Ni5 P2 (Ibam) by r2SCAN -> DOS(E<sub>F</sub>) 0.52 per eV per atom
Pd9 Y2 Zr1 (P4/mmm) by r2SCAN -> Y 4d partial density of states at the Fermi level per eV per Y atom 0.32, Zr 4d partial density of states at the Fermi level per eV per Zr atom 0.45, Pd 4d partial density of states at the Fermi level per eV per Pd atom 0.063